First-principles data

Q: What does r2SCAN give for the point defect Si_Al in AlGa2Pt4Y (space group R-3m) (substituted fraction x = 1/4)?
A: The substitutional energy is 0.95 eV.

Task: estimate the r2SCAN result for the point defect Ti_V in K2H2VOF5 (space group C2/c) (substituted fraction x = 1/4).
Answer: substitutional energy -1.37 eV

Q: What does PBEsol give for the point defect Pb_Cu in CuYSrSe3 (space group Cmcm) (substituted fraction x = 1/6)?
A: The substitutional energy is 2.84 eV.

Task: estimate the HSE06 result for the point defect Ge_Sn in SnNbTi2 (space group P4_2/mmc) (substituted fraction x = 1/8).
Answer: substitutional energy -0.58 eV

Task: estimate the mBEEF result for the point defect Mn_W (site 1 of 2) in Mo2W2Ta3P7 (space group P3m1) (substituted fraction x = 1/6) (remark: doubtful: it includes the strain energy of another functional's geometry).
Answer: substitutional energy 0.71 eV

Task: estimate the r2SCAN result for the point defect Ge_Ga (site 2 of 2) in Ga3In4Sb7 (space group I-4m2) (substituted fraction x = 1/6).
Answer: substitutional energy 1.15 eV

Task: estimate the r2SCAN+SOC result for the point defect In_Ag (site 3 of 3) in AlCu3Ag3 (space group R3m) (substituted fraction x = 1/12) (remark: doubtful: it includes the strain energy of another functional's geometry).
Answer: substitutional energy -0.21 eV

Task: estimate the LDA result for Pd substituting for Au in Au2Cu13 (space group P-1) (1 in 4) (remark: doubtful: it includes the strain energy of another functional's geometry).
Answer: substitutional energy -0.33 eV

Task: estimate the PET-OMat-S (machine-learned potential) result for the point defect Ag_Ir (site 2 of 4) in InIr8La3 (space group Cm) (substituted fraction x = 1/24) (remark: doubtful).
Answer: substitutional energy 0.64 eV

Task: estimate the r2SCAN result for the point defect Sb_Te (site 2 of 8) in Cd7MgTe8 (space group R3m) (substituted fraction x = 1/24).
Answer: substitutional energy 1.79 eV

Task: estimate the r2SCAN+D3(BJ)-ATM result for the point defect Zn_Cd in CdMgRb2F6 (space group P4/mmm) (substituted fraction x = 1/4).
Answer: substitutional energy -0.55 eV

Task: estimate the r2SCAN result for the point defect Lu_Y (5-fold site) in Ir3Y5 (space group Cc) (substituted fraction x = 1/20).
Answer: substitutional energy -0.11 eV

Q: What does PBEsol give for the point defect Sb_Te in CuAuTeSe3 (space group P2_1/m) (substituted fraction x = 1/4)?
A: The substitutional energy is 0.48 eV.

Q: What does HSE06 give for the point defect Au_Ag (13-fold site) in Cu2Ag (space group C2/m) (substituted fraction x = 1/12)?
A: The substitutional energy is -0.28 eV.

Task: estimate the MACE-MPA-0 (machine-learned potential) result for In substituting for Sn in Ba3LaSn2O9 (space group P-3m1) (1 in 4).
Answer: substitutional energy 2.35 eV

Task: estimate the r2SCAN result for the point defect Se_As in K2SiAs2 (space group Ibam) (substituted fraction x = 1/12).
Answer: substitutional energy -0.12 eV

Task: estimate the PET-MAD-S 1.6+D3(BJ) (machine-learned potential) result for the point defect S_As (next to 3 Al and 1 In) in Al3In4As7 (space group Imm2) (substituted fraction x = 1/14).
Answer: substitutional energy -0.52 eV

Q: What does r2SCAN give for Ag substituting for Cu in TiNb3Co7Cu (space group R3m) (1 in 4)?
A: The substitutional energy is 1.57 eV.

Task: estimate the HSE06 result for the point defect Pb_Ag (next to 4 Ag, 5 Co and 3 Cu) in Cu3Ag2Co2 (space group Cm) (substituted fraction x = 1/10) (remark: doubtful: it includes the strain energy of another functional's geometry).
Answer: substitutional energy -0.05 eV

Task: estimate the r2SCAN result for a vanadium dopant on a gold site in fluorite-type In2Au (substituted fraction x = 1/8).
Answer: substitutional energy 1.79 eV

Q: What does PET-OMat-S (machine-learned potential) give for the point defect Se_Al in cubic aluminium antimonide (substituted fraction x = 1/27)?
A: The substitutional energy is 1.54 eV.

Q: What does PBEsol give for the point defect Ca_Ag in BiSnAg (space group F-43m) (substituted fraction x = 1/8)?
A: The substitutional energy is -0.57 eV.

Q: What does LAK give for the point defect Ag_Na in NaH3PNO3 (space group P6_3) (substituted fraction x = 1/6) (remark: doubtful: it includes the strain energy of another functional's geometry)?
A: The substitutional energy is 3.25 eV.

Task: estimate the MACE-MPA-0 (machine-learned potential) result for the point defect La_Ca in CaBa3 (space group C2/m) (substituted fraction x = 1/8).
Answer: substitutional energy 0.54 eV

Q: What does r2SCAN give for Mo substituting for Si in K2NiF4-type Ca2SiO4 (space group I4/mmm) (1 in 5) (remark: doubtful: the run may have ended in a false, metastable or unconverged electronic or spin state)?
A: The substitutional energy is 3.96 eV.

Q: What does r2SCAN+SOC give for the point defect Ge_Si (next to 1 Mo, 5 Si and 4 W) in MoW2HfSi8 (space group Fmmm) (substituted fraction x = 1/16) (remark: doubtful: it includes the strain energy of another functional's geometry)?
A: The substitutional energy is 0.63 eV.

Q: What does r2SCAN give for the point defect Co_Cd in wurtzite cadmium(II) telluride (substituted fraction x = 1/18)?
A: The substitutional energy is 1.26 eV.

Task: estimate the MACE-MPA-0+D3(BJ) (machine-learned potential) result for the point defect Te_Br (site 4 of 5) in NiY6Br10 (space group P-1) (substituted fraction x = 1/20).
Answer: substitutional energy 1.76 eV

Task: estimate the r2SCAN+SOC result for Pt substituting for Ag (4-fold site) in LaAg2Al2 (space group Cmme) (1 in 12) (remark: doubtful: it includes the strain energy of another functional's geometry).
Answer: substitutional energy -1.77 eV

Task: estimate the vdW-DF-cx result for the point defect Cd_Bi in VBiZn2O6 (space group P-1) (substituted fraction x = 1/4) (remark: doubtful: it includes the strain energy of another functional's geometry).
Answer: substitutional energy 2.20 eV

Task: estimate the vdW-DF-C09 result for Ca substituting for Nb in ferroelectric LiNbO3 (space group R3c) (1 in 8) (remark: doubtful: it includes the strain energy of another functional's geometry).
Answer: substitutional energy 7.49 eV

Task: estimate the HSE06 result for Lu substituting for Y in MgYPt2P2 (space group P63/mmc) (1 in 6).
Answer: substitutional energy 0.37 eV